Calculated properties

MACE-MPA-0 (machine-learned potential) predicts that Bi1 Cu3 Sn2 (space group P63/mmc) has a bulk modulus K of 66 GPa. GGA-PBEsol gives BSb (space group P42/mnm) a harmonic average of the effective mass of holes over crystal directions of 0.280 mₑ. r2SCAN+D3(BJ) gives Hf5 S4 Se4 Te2 (space group Cm) an a-axis length of 32.35 angstrom, a lattice parameter b of 3.748 angstrom and a cell length c of 6.366 angstrom. r2SCAN+SOC gives Au1 Nb1 Rh1(110) surface (space group I4mm) (11.9 Å thick film) a surface energy per unit area of 1.62 J/m².